Simulation summary

Crystal & System & Theory & Remark & Result \\
\hline
AlAs & chromium-for-aluminum substitution (CrAl), Δμi = 0 for all elements, relative to the elemental phases & rev-vdW-DF2 with HSE06 band edges & not checked against measurements & ΔHf (EF = E_VBM + Eg/2) 2.23 eV; most stable charge state with the Fermi level at midgap 0.00 e \\
the gas-phase dissociation Ga(C5Me5)Me⁺ → GaMe⁺ + C5Me5 & - & ωB97M-V//ωB97X-D3(BJ) & not checked against measurements & 0 K dissociation energy 4.00 eV \\